First-principles data

| Compound | Space group | System | Method | Surface energy [J/m2] |
|---|---|---|---|---|
| Al2S6Zn3(11-20) surface | #146 | - | r2SCAN+rVV10 | 0.75 |
| Lu2Se4Zn(100) surface | #227 | - | r²SCAN | 0.52 |
| CuGeLi(0001) surface | #187 | - | r²SCAN | 0.60 |
| W2Si | Fddd | (133) surface | r2SCAN+rVV10 | 3.06 |
| Ba2O6SrW(110) surface | #12 | - | r²SCAN | 1.01 |
| Ag2HgSnTe4(001) surface | #121 | - | r²SCAN | 0.20 |
| S4N4 | I-42m | (211) surface | r²SCAN | 0.03 |
| Lu3NiRhIn4 | P-6 | (12-31) surface, no spin | r2SCAN+rVV10 | 1.53 |
| Mn4Co5Ga | P4/mmm | (100) surface | r²SCAN | 2.19 |
| Cd2P3SbSn2(201) surface | #5 | - | r²SCAN | 0.58 |
| La2S3 | P21/m | (10-1) surface | r²SCAN | 0.66 |
| InS4Sn2(10-1) surface | #12 | - | r2SCAN+rVV10 | 0.18 |